Nd3Ag4Sn4 [Immm] / DFT (r2SCAN) / EFG tensor eigenvalue Vzz for Ag: -3.09 ×10²¹ V/m² / asymmetry parameter of the electric field gradient at Ag: 0.38
Sc6GaAl [P4/mmm] / DFT (r2SCAN) / EFG tensor eigenvalue Vzz for Ga: 0.23 ×10²¹ V/m² / asymmetry parameter of the electric field gradient at Ga: 0.00 / unsigned quadrupole coupling constant (QCC) of Ga: 0.959 MHz / highest Ga NQR frequency: 0.480 MHz / EFG tensor eigenvalue Vzz for Al: -0.09 ×10²¹ V/m² / asymmetry parameter of the electric field gradient at Al: 0.00
IrZn2Al [I4/mmm] / DFT (r2SCAN) / EFG tensor eigenvalue Vzz for Zn: -3.36 ×10²¹ V/m² / asymmetry parameter of the electric field gradient at Zn: 0.00 / unsigned quadrupole coupling constant (QCC) of Zn: 9.91 MHz / highest Zn NQR frequency: 2.97 MHz / EFG tensor eigenvalue Vzz for Al: 3.63 ×10²¹ V/m² / asymmetry parameter of the electric field gradient at Al: 0.00
NaCa3RhO6 [R-3c] / DFT (r2SCAN) / EFG tensor eigenvalue Vzz for Na: -1.42 ×10²¹ V/m² / asymmetry parameter of the electric field gradient at Na: 0.21 / unsigned quadrupole coupling constant (QCC) of Na: 3.57 MHz / highest Na NQR frequency: 1.80 MHz / EFG tensor eigenvalue Vzz for Ca: -2.74 ×10²¹ V/m² / asymmetry parameter of the electric field gradient at Ca: 0.36
CdMnIn4Se8 [P-4] / r2SCAN+rVV10 / EFG tensor eigenvalue Vzz for Cd: -0.68 ×10²¹ V/m² / asymmetry parameter of the electric field gradient at Cd: 0.00 / EFG tensor eigenvalue Vzz for Mn: 0.127 ×10²¹ V/m² / asymmetry parameter of the electric field gradient at Mn: 0.05 / unsigned quadrupole coupling constant (QCC) of Mn: 1.01 MHz / highest Mn NQR frequency: 0.303 MHz
Cs2CeZnO4 [I-4] / DFT (r2SCAN) / EFG tensor eigenvalue Vzz for O: 2.91 ×10²¹ V/m² / asymmetry parameter of the electric field gradient at O: 0.88 / unsigned quadrupole coupling constant (QCC) of O: 1.80 MHz / highest O NQR frequency: 0.487 MHz
Yb4As3 [I-43d] / r2SCAN+rVV10 / EFG tensor eigenvalue Vzz for As: 5.84 ×10²¹ V/m² / asymmetry parameter of the electric field gradient at As: 0.00 / unsigned quadrupole coupling constant (QCC) of As: 43.9 MHz / highest As NQR frequency: 22.0 MHz
Zn2Ga6Sn [C2/m] / DFT (r2SCAN) / EFG tensor eigenvalue Vzz for Zn: 2.91 ×10²¹ V/m² / asymmetry parameter of the electric field gradient at Zn: 0.19 / unsigned quadrupole coupling constant (QCC) of Zn: 8.58 MHz / highest Zn NQR frequency: 2.56 MHz / EFG tensor eigenvalue Vzz for Sn: 8.93 ×10²¹ V/m² / asymmetry parameter of the electric field gradient at Sn: 0.22
Sc2Ti4Ge3N3 [C2/c] / DFT (r2SCAN) / EFG tensor eigenvalue Vzz for Sc: 0.28 ×10²¹ V/m² / asymmetry parameter of the electric field gradient at Sc: 0.91 / unsigned quadrupole coupling constant (QCC) of Sc: 1.48 MHz / highest Sc NQR frequency: 0.288 MHz
Cu2NiV3(PO4)6 [P1] / r2SCAN+U / EFG tensor eigenvalue Vzz for Ni: 2.72 ×10²¹ V/m² / asymmetry parameter of the electric field gradient at Ni: 0.90 / unsigned quadrupole coupling constant (QCC) of Ni: 10.6 MHz / highest Ni NQR frequency: 5.99 MHz
RbNi2Te3 [P-3m1] / r2SCAN+rVV10 / EFG tensor eigenvalue Vzz for Rb: -1.76 ×10²¹ V/m² / asymmetry parameter of the electric field gradient at Rb: 0.00 / unsigned quadrupole coupling constant (QCC) of Rb: 5.69 MHz / highest Rb NQR frequency: 2.85 MHz / EFG tensor eigenvalue Vzz for Te: -11.8 ×10²¹ V/m² / asymmetry parameter of the electric field gradient at Te: 0.55
Hf5Co6Zn [Immm] / DFT (r2SCAN) / EFG tensor eigenvalue Vzz for Zn: -0.74 ×10²¹ V/m² / asymmetry parameter of the electric field gradient at Zn: 0.39 / unsigned quadrupole coupling constant (QCC) of Zn: 2.18 MHz / highest Zn NQR frequency: 0.637 MHz
C5H6OS2 [P21/c] / r2SCAN+rVV10 / EFG tensor eigenvalue Vzz for O: -12.4 ×10²¹ V/m² / asymmetry parameter of the electric field gradient at O: 0.32 / unsigned quadrupole coupling constant (QCC) of O: 7.65 MHz / highest O NQR frequency: 2.25 MHz
Tl2Cr2VSe6 [C2/m] / DFT (r2SCAN) / EFG tensor eigenvalue Vzz for V: -6.84 ×10²¹ V/m² / asymmetry parameter of the electric field gradient at V: 0.14 / unsigned quadrupole coupling constant (QCC) of V: 8.60 MHz / highest V NQR frequency: 1.84 MHz
Rb3NaPa2Te6 [C2/m] / r2SCAN+rVV10 / EFG tensor eigenvalue Vzz for Na: 0.164 ×10²¹ V/m² / asymmetry parameter of the electric field gradient at Na: 0.43 / unsigned quadrupole coupling constant (QCC) of Na: 0.412 MHz / highest Na NQR frequency: 0.212 MHz
BaSn2Cl6 [C2/m] / r2SCAN+rVV10 / EFG tensor eigenvalue Vzz for Ba: 3.18 ×10²¹ V/m² / asymmetry parameter of the electric field gradient at Ba: 0.02 / unsigned quadrupole coupling constant (QCC) of Ba: 18.1 MHz / highest Ba NQR frequency: 9.07 MHz / EFG tensor eigenvalue Vzz for Sn: -14.0 ×10²¹ V/m² / asymmetry parameter of the electric field gradient at Sn: 0.03